HISS predicts that Y₂Fe₃Si (P6₃/mmc, No. 194) has a magnetization M of 1.15 μB per atom. r2SCAN gives the (110) surface of Fe4Pt (I4/m) (4.6 Å film) a magnetization M of 2.64 μB per atom. LDA gives a slab model of the (001) surface of Ir₂O₂F₃ (thickness t ≈ 11 Å (ordered-cell indices), Cl substitution at the outermost F sites) a magnetization M of 0.06 μB per atom. vdW-DF-C09 predicts that MnPd₄ (I4/m, No. 87) (remark: not the ground state) has a magnetization M of 0.95 μB per atom. r2SCAN predicts that a 2D sheet of V₃CrSe₈ (R-3m, No. 166) (2L) has a magnetization M of 0.45 μB per atom. LDA predicts that CeAu₄ZnGa (I-4m2, No. 119) has a magnetization M of 0.07 μB per atom. r2SCAN predicts that a slab model of the (111) surface of Ti₃Ga (thickness of about 9 Å, with substitution of the outermost Ga by Zn) has a magnetization M of 0.16 μB per atom. PBEsol predicts that the (10-11) face of Mn₃Sb₂ (R-3m, No. 166) (film 9.0 angstroms in thickness) (remark: doubtful: the cells may be in different spin or electronic states, so their differences needn't come from the stated change) has a magnetization M of 1.27 μB per atom. TASK predicts that the (100) face of ordered Mn₂Ga₀.₅Al₂.₅ (C2/m, No. 12) (film 11.8 angstroms in thickness) has a magnetization M of 1.42 μB per atom. AM05 gives the (100) face of MnAg₃Se₄ (I-42m, No. 121) (film 11.7 angstroms in thickness) a magnetization M of 0.27 μB per atom. PBEsol predicts that the (10-10) face of MgVN₂ (R-3m, No. 166) (film 5.0 angstroms in thickness) has a magnetization M of 0.14 μB per atom. PBEsol predicts that the (11-20) face of NiAgCu₂ (R-3m, No. 166) (film 5.2 angstroms in thickness) has a magnetization M of 0.10 μB per atom. PBEsol predicts that the (11-20) face of Ti₄CrAlC₂ (P-6m2, No. 187) (film 4.5 angstroms in thickness) has a magnetization M of 0.00 μB per atom. mBEEF gives dimanganese arsenide (Mn₂As) (F-43m, No. 216) a magnetization M of 1.09 μB per atom. PBEsol gives CoAlGe (P4/nmm, No. 129) a magnetization M of 0.13 μB per atom. TASK predicts that a slab model of the (100) surface of CaCuP₂ (thickness t ≈ 10 Å (ordered-cell indices), La substitution at the outermost Ca sites) has a magnetization M of 0.03 μB per atom. HSE06 gives a (100) film of Hf2Co2In (about 7 Å thick (on the ordered crystal's own axes), with Mn for the outermost Co) a magnetization M of 0.81 μB per atom. optPBE-vdW predicts that Ce2AuP2O (C2/m) has a magnetization M of 0.27 μB per atom. HISS gives the (101) face of FeAu₄ (I4/mmm, No. 139) (film 8.4 angstroms in thickness) a magnetization M of 0.71 μB per atom. r2SCAN gives the (010) face of FeIr₄Rh₃ (C2/m, No. 12) (film 4.0 angstroms in thickness) (remark: doubtful) a magnetization M of 0.25 μB per atom. PBEsol predicts that the (010) face of Ti₅TaCo₆ (Cmmm, No. 65) (film 6.3 angstroms in thickness) has a magnetization M of 0.00 μB per atom. PBEsol+U gives Na₆CrFeSi₂C₂O₁₄ (Pm, No. 6) (remark: not the ground state) a magnetization M of 0.31 μB per atom. PBEsol gives the (11-20) face of U₂SbN₂ (P-3m1, No. 164) (film 5.7 angstroms in thickness) a magnetization M of 0.53 μB per atom. PBEsol predicts that Fe₆GeGa (P-6m2, No. 187) has a magnetization M of 1.57 μB per atom. PBEsol+SOC gives Ni3Sn-type UPt₃ (remark: doubtful) a magnetization M of 0.22 μB per atom. PBEsol predicts that Zr₂CrN₃ (Immm, No. 71) has a magnetization M of 0.38 μB per atom. PBEsol predicts that a slab model of the (100) surface of FeSb₂O₆ (with a thickness of about 9 Å) has a magnetization M of 0.47 μB per atom. PBEsol predicts that MgCo₂O₃ (Immm, No. 71) (remark: not the ground state) has a magnetization M of 1.00 μB per atom. HSE06+D3(BJ) gives CuRuBr6 (C2/m) a magnetization M of 0.38 μB per atom. HSE06 gives Fe₃Pt₆Mn₂Ni (C2/m, No. 12) (remark: not the ground state; doubtful: the cell isn't fully relaxed) a magnetization M of 1.84 μB per atom. PBEsol gives a slab model of the (110) surface of MgCo₃Al₂ (thickness of about 8 Å, with substitution of the outermost Al by In) a magnetization M of 0.26 μB per atom. vdW-DF2 predicts that the (100) face of Np₂Ni₂In (P4/mbm, No. 127) (film 7.0 angstroms in thickness) (remark: not the ground state) has a magnetization M of 1.49 μB per atom.